{"compound": "MgTiO3", "space_group": "P-1", "system": "(100) surface, 10.0 Å film", "method": "HISS", "ionisation energy [eV]": 7.2}